Calculated properties

- CaMg6Y (space group P-6m2): r²SCAN+SOC (remark: doubtful: it includes the strain energy of another functional's geometry) formation energy from the elements -0.06 eV atom⁻¹
- AuLa$_2$ (space group P$\bar{3}$m1, No. 164): HSE06 formation energy from the elements -0.37 eV atom⁻¹
- Nb$_3$TaAs$_4$ (space group C2, No. 5): PET-OMat-S (machine-learned potential) formation energy from the elements -0.63 eV atom⁻¹
- InS3 (space group P1): rVV10 formation energy from the elements -0.38 eV atom⁻¹
- K$_2$HSI (space group P2$_1$/m, No. 11): r²SCAN formation energy from the elements -1.28 eV atom⁻¹
- Ga$_5$InP$_5$As (space group P3m1, No. 156): PET-OMat-S+D3(BJ) (machine-learned potential) formation energy from the elements -0.33 eV atom⁻¹
- Na$_4$Cl$_3$Br (space group Pm$\bar{3}$m, No. 221): LDA (remark: doubtful: it includes the strain energy of another functional's geometry) formation energy from the elements -1.91 eV atom⁻¹
- NiCuO$_2$ (space group Pmmm, No. 47): HSE06 (remark: doubtful: it relaxed to a cell whose proportions differ from the given one's by over 8%) formation energy from the elements -0.95 eV atom⁻¹
- AlAgSiSe$_4$ (space group I$\bar{4}$, No. 82): PET-OMAD-S (machine-learned potential) formation energy from the elements -0.51 eV atom⁻¹
- KCsLiVTe4 (space group I-4): PET-MAD-S 1.6+D3(BJ) (machine-learned potential) formation energy from the elements -0.84 eV atom⁻¹
- NbTi$_4$ZrN$_6$ (space group P3m1, No. 156): HSE06 formation energy from the elements -1.68 eV atom⁻¹
- Ti3Nb3C4Si2 (space group P3m1): LDA (remark: doubtful: it includes the strain energy of another functional's geometry) formation energy from the elements -0.80 eV atom⁻¹